| Compound | Symmetry | Case | Method | Surface energy [J/m²] |
|---|---|---|---|---|
| orthorhombic CuGa<sub>2</sub>AsSe<sub>2</sub>(010) slab | Cmc2<sub>1</sub> | 3.4 Å film | DFT (PBEsol) | 0.3 |